Simulation summary

When the gas-phase reaction Zn(OiPr)2 + NH3 → Zn(NH2)(OiPr) + iPrOH is calculated with ωB97M-V//PBE0-D3(BJ) (remark: not checked against measurements; the saddle lies below the separated products; the reactants first form a complex; the barrier from the reactants' complex may be much higher), the single-step enthalpy barrier at 298 K from separated reactants is -3.6 kJ mol⁻¹, the ΔG^‡ at 298 K, 1 bar for one step, referenced to isolated reactants is 43 kJ mol⁻¹, the ΔG^‡ at 500 K, 1 bar for one step, referenced to isolated reactants is 76 kJ mol⁻¹ and the ΔG^‡ at 700 K, 1 bar for one step, referenced to isolated reactants is 107 kJ mol⁻¹.

We ran DFT (r2SCAN) on a Zn atom (with a share of the trapped electrons; neighbours O at 2.10, 2.12, 2.15 and 2.20 Å; nearest metal In at 2.86 Å; 2.15 Å from the defect) at an O vacancy holding one H (charge -1; as H on metal; the missing O was bonded to 1 In, 1 Ga and 1 Zn; nearest metals In at 1.9 Å, Ga at 2.1 Å, Zn at 2.1 Å, Ga at 2.8 Å and Ga at 3.2 Å) in amorphous InGaZnO₄ (a-InGaZnO₄) (remark: not checked against measurements; a learned potential made the glass; it may ionize in a larger cell; metals trap two of the electrons, and in HSE06 such forms are almost never as stable as charge +1; without the cell's charged background, about 0.2 eV higher per unit of positive charge; with the core hole its sign may differ) and found that its initial-state Zn 1s core-level shift (CLS) from the mean Zn binding energy in the defect-free film is 0.53 eV and its initial-state Zn 1s core-level shift (CLS) from the same atom's binding energy in the pristine structure is 0.50 eV.

We ran hybrid DFT (HSE06) on N-vacancy defect near the interface between SiO₂ and GaN(11̄00) (3.4 Å deep in GaN, measured from interface 2, 4-fold coordinated by Ga) (remark: one site in one model) and found that its total spin moment in charge state -1 is 0.00 μ_B and its minimum Ga–Ga distance across the vacancy (q = -1) is 2.65 angstrom.

When an isolated pair of neutral Co and Br atoms (lowest electronic state found, relative to the separate atoms) is calculated with scalar-relativistic Hartree-Fock (remark: not checked against measurements), the interaction potential at an internuclear distance of 0.6 Å is 851.4 eV, the interaction potential at an internuclear distance of 0.7 Å is 496.4 eV, the interaction potential at an internuclear distance of 0.8 Å is 295.4 eV, the interaction potential at an internuclear distance of 0.9 Å is 176.4 eV, the interaction potential at an internuclear distance of 1 Å is 109.0 eV and the interaction potential at an internuclear distance of 1.1 Å is 69.40 eV.

We ran PBEsol ΔSCF on r2SCAN+rVV10 geometries on a C atom (in C8H20HfO4; bonded to 2 H, O and C; C-O 1.41 Å, C-C 1.52 Å; one of 3 alike) of reacted Hf(OEt)4 (split into C6H15HfO3 (on O) and C2H5O (on Si)) on a-SiO₂ functionalized with OH at 4.1 groups/nm² (surface coverage 0.34 nm⁻²) (remark: its lab check passed, but had no case like this; one small patch, and a learned potential made the glass; the surface is metastable, as it has a lower form; other products may be lower) and found that its BE(C 1s) relative to E_vac of the surface prior to adsorption (single-line experimental calibration) is 291.36 eV.

We ran r2SCAN with semicore states on an In atom (bonded to 6 O at 2.08 to 2.51 Å) in amorphous InGaO_x (In/Ga = 3/1) (non-defective cell, melt-quench realization 4) (remark: such values missed their lab check, which had only other elements; a learned potential made the glass) and found that its ¹¹⁵In nuclear quadrupole coupling constant (C_Q) is -165 MHz.

We ran r2SCAN+rVV10 on the reaction Si-O + H2S → Si-SH + H-O of one molecule with one Si-O bond in OSG (SiCOH) with two methyl groups per three Si atoms (modeled as Si₂₇C₁₈O₄₅H₅₄) (scissile bond of 1.63 Å chosen to give a low-energy transition structure, attacked Si center bearing 3 O and 1 C, departing O 2-fold coordinated by Si with a bond angle of 140°) (remark: this method missed its lab check on reaction energies; the glass is a bond-switching model) and found that its ΔrE relative to the infinitely separated molecule and glass, negative if exoergic is 0.15 eV.

We ran PBE0-D3(BJ)//ωB97X-D3(BJ) on the gas-phase dissociation WF5(NHMe) → WF4(NHMe) + F (remark: not checked against measurements) and found that its BDE(0 K) is 4.34 eV.